DFT results

SOGGA gives the (101) surface plane of RaZnPF in P4/nmm (film 7.6 angstroms in thickness) an E_vac − E_CBM of 2.91 eV.